{"compound": "adsorbate-free C54-TiSi₂(001) with respect to amorphous SiO₂ with 4.1 surface OH groups/nm²", "system": "initial uptake of tricarbonyl(trimethylenemethane)ruthenium after the inhibitor (dimethylamino)trimethylsilane (100 Pa; a layer with a one-molecule gap in each cell wherever it stays), precursor at 10 Pa", "method": "transition-state theory on r2SCAN+rVV10 (no better than guessing on published processes)", "remark": "this method missed its lab check on sticking probabilities; first steps on ideal surfaces, not a film's selectivity; one patch of a glass that a learned potential made; the limits are for a further step that takes 1 s or no time; the reference surface relaxed to a lower form; the slab has a lower form; this approach missed its lab check on selectivity; uptake on SiO2 is rough; uptake on TiSi2(001) is rough", "lower limit of log10 of the uptake rate on TiSi2(001) over that on SiO2 (250 °C)": 15.7, "upper limit of log10 of the uptake rate on TiSi2(001) over that on SiO2 (250 °C)": 17.4}
{"compound": "hydrogen interstitial (H_i) in a-In-Ga-Zn-O with In:Ga:Zn = 1:1:4", "system": "mean over 3 sites with 1 In + 1 Zn around the site", "method": "HSE06", "remark": "a learned potential made the glass; not checked against measurements; in r2SCAN it would probably ionise first at some sites", "lowest single-hop barrier (charge -1, H moves among the metals) [eV]": 0.91}
{"compound": "gas-phase reaction TaCl₅ + CH₃OH → Ta(CH₃O)Cl₄ + HCl", "method": "ωB97X-D3(BJ)", "Ta-O distance (new bond in the first product) [Å]": 1.84, "Ta-O Mayer bond order (new bond in the first product)": 1.25, "Hirshfeld charge on the Ta in the first product [e]": 0.65, "H-Cl distance (new bond in the second product) [Å]": 1.28, "H-Cl Mayer bond order (new bond in the second product)": 0.99}
{"compound": "ferroelectric o-phase (Pca21) HfO₂ (111) layer between two grounded Ru (0001) contacts", "system": "6 cation planes thick, hcp Ru strained to fit the film, abrupt single-domain model, polarization counted from cubic fluorite, polarized from bottom to top, with one O vacancy in the outermost layer at the top interface, one per 45 Å², neutral cell, planes counted from the interface that the polarization points away from", "method": "r2SCAN+rVV10", "remark": "not checked against measurements", "density of states at the Fermi level in cation plane 1 [per eV per cation]": 0.11, "density of states at the Fermi level in cation plane 2 [per eV per cation]": 0.0055, "density of states at the Fermi level in cation plane 3 [per eV per cation]": 0.00028, "density of states at the Fermi level in cation plane 4 [per eV per cation]": 0.00049, "density of states at the Fermi level in cation plane 5 [per eV per cation]": 0.0094, "density of states at the Fermi level in cation plane 6 [per eV per cation]": 0.19}
{"compound": "gas-phase ion-pair formation e⁻ + SiHEt3 → SiHEt2⁺ + C2H5⁻ + e⁻", "method": "r2SCAN-D4//ωB97X-D3(BJ)", "remark": "not checked against measurements", "thermochemical threshold energy at 0 K [eV]": 10.38}
{"compound": "a free-standing (001) film of 6 cation layers cut from polar orthorhombic (Pca21) HfO2", "system": "polar axis c, 1×2 cell, with 2 × (OH⁻ added on the positive face and H⁺ added on the negative face), doped with 2 La for Hf and 1 O vacancy per 52 Å² cell, dopants in the middle layers", "method": "LDA on r2SCAN+rVV10 geometries", "remark": "not checked against measurements; the doped film is only metastable; sensitive to the arrangement of H; its sign can depend on which middle layer the dopants took", "change on doping in the vacuum-level step (polarization's positive face minus polarization's negative face) [eV]": -1.46}
{"compound": "HCl on Si-terminated tetragonal MoSi₂(112) with 9.7 preadsorbed F atoms per nm²", "system": "1.24 nm² cell", "method": "optB88-vdW//rev-vdW-DF2", "remark": "the same calculation in rev-vdW-DF2 missed its lab check on clean surfaces; the surface itself rearranges; may include a further rebuilding of the surface", "adsorption energy (negative if bound) [eV]": -0.36, "change in adsorption energy from the clean surface (positive if weaker) [eV]": -0.05}
{"compound": "amorphous phase of Si₃N₄", "system": "one H2 molecule", "method": "r2SCAN+rVV10", "remark": "not checked against measurements; a learned potential made the glass; for the intact gas, which may also react with the glass", "solution energy at the lowest site (from the free gas, negative if bound, median over 5 cells) [eV]": 0.05, "solution energy at the lowest site with zero-point energy (from the free gas, negative if bound, median over 5 cells) [eV]": 0.19}